compound & symmetry & system & functional & Néel point from a spin-model fit to magnetic orders [K] \\
\hline
SnCrCuS4 & Imma, no. 74 & transition: Néel & r2SCAN fit to orders, Monte Carlo & 91 \\